Compound & Space group & Theory & Volume per atom [Å3/atom] \\
\hline
BiCu$_7$O$_{12}$ & Im$\bar{3}$, No. 204 & DFT (r2SCAN) & 10 \\